compound; symmetry; method; free-carrier plasma frequency [eV]; √⟨v_F²⟩ [×10⁵ m/s]; ρ0 × λ [×10⁻¹⁶ Ω m²]; smallest intraband plasma frequency [eV]; highest plasma frequency ωp in any direction [eV]; resistivity scaling figure of merit ρλ for the best axis [×10⁻¹⁶ Ω m²]
SrGaTeO₆; No. 163; r2SCAN; 0.74; 0.55; 54.7; 0.68; 0.85; 40.8
Y-Mg-Ga compound YMg₄Ga₂; No. 65; r2SCAN; 5.23; 7.79; 14.8; 5.03; 5.37; 14.1